DFT results

MnRh₂Al₃ in P4/mmm, no. 123 / HSE06 (remark: without LO-TO splitting) / highest Γ-point phonon frequency: 395 cm-1
RhAg₄ in I4/m, no. 87, -1.2% uniaxial strain along [001] / r2SCAN (remark: without LO-TO splitting) / highest Γ-point phonon frequency: 171 cm-1
InGeSbSe4 in R3m, +2.25% shear strain between [11-20] and [0001] / r²SCAN+rVV10 (remark: without LO-TO splitting) / highest Γ-point phonon frequency: 220 cm-1
Ca₂ZnSn in P4/mmm, no. 123 / PBEsol (remark: without LO-TO splitting) / highest Γ-point phonon frequency: 212 cm-1